DFT results

compound  space group  system  method  remark  result
gas-phase dissociative electron attachment e⁻ + SiF2(OEt) → SiF2⁻ + OEt  -  -  CCSD(T)//ωB97X-D3(BJ)  not checked against measurements; a structure keeps a stray imaginary mode  thermochemical onset at 0 K 2.63 eV
beta-Si3N4  P63/m  P on Si's site next to interstitial O, charge 0, spin 1/2, about Cs symmetry, nucleus: N with 2 Si at 1.72 Å, with the most spin  HSE06  -  isotropic part of the nitrogen-14 hyperfine tensor 23.8 MHz; ¹⁴N anisotropic hyperfine constant b (A∥ = a + 2b) 37.4 MHz; ¹⁴N nuclear quadrupole coupling constant 5.25 MHz; nuclear quadrupole coupling asymmetry η 0.67; spin-up minus spin-down electron count in the atom's Voronoi cell 0.788 electrons; net s-electron spin within the atom's projector augmented-wave sphere 0.018 electrons
Co(C3H4N2)(H2O)5³⁺ (aq)  -  octahedral, quintet, ligand bound by 1 ring N, protonated at ring N; ligand, in any protonation state: imidazole  B3LYP-D4/C-PCM with 12 explicit outer waters  a ligand is largely a radical, so the oxidation state is only formal; a species may have a lower form  average distance between Co and the coordinating ring N of the ligand 2.152 Å; Co–water bond distance (avg.) 2.127 Å; H-bond count with outer waters (solute as donor) 11; number of hydrogen bonds donated to the solute by outer-shell water molecules 2
Co_Ir defect 2.2 Å below the Ir(111) surface  -  -  rev-vdW-DF2  this method missed its lab check on pure metals; its moment differs between functionals, so its structure may too  substitution energy relative to bulk Ir and ferromagnetic bulk Co -0.02 eV; segregation energy E_seg with respect to the same type of site at a depth of 4.4 Å (negative if this site is favoured) -0.22 eV